[SCAN] Sr4Ir4Ga2SiGe in I4mm, #107 (remark: doubtful: it includes the strain energy of another functional's geometry): Sr2Ir2GaGe–Sr2Ir2GaSi mixing energy (P4mm endmembers as reference) = -0.959 meV atom⁻¹
[HSEsol] Ti3Co2Au3 (10-10) surface in P-62m, #189, t_film = 5.9 Å (remark: doubtful: it includes the strain energy of another functional's geometry): surface energy = 2.75 J m⁻²
[r2SCAN meta-GGA] PdAu14In in Amm2, neutral H interstitial, 32-atom cell: largest host-atom relaxation distance = 0.150 Å
[MACE-MPA-0 (machine-learned potential)] CaIn2TiO6 in R3, #146, In_Ca^{0}, 40-atom supercell, referenced to the pure elements: formation energy = 3.52 eV
[r²SCAN+D3(BJ)] LaIrAl3 (100) surface in I4mm, #107, t_film = 8.6 Å: surface energy = 1.61 J m⁻²
[DFT (PBEsol)] K2CdCl4 in C2/m, #12 (remark: without LO-TO splitting): maximum zone-center phonon frequency (no LO-TO splitting) = 237 cm⁻¹
[r2SCAN meta-GGA] Mg4BC in P3m1, #156: DOS near E_F (about ±0.4 eV) = 0.267 states/eV per atom, G_H = 47.57 GPa, E_VRH = 118.6 GPa, Voigt-Reuss-Hill Poisson ratio ν_VRH = 0.246, aggregate compressional wave velocity V_P = 7.908 km s⁻¹, polycrystalline shear wave velocity = 4.589 km s⁻¹
[r2SCAN meta-GGA] RbAmCO5 in P6_3/mmc, #194, V_O^{0} (3-fold site), 48-atom simulation cell (remark: doubtful): DOS near E_F (about ±0.4 eV) = 0.332 states/eV per atom, near-E_F spin polarization = 100 %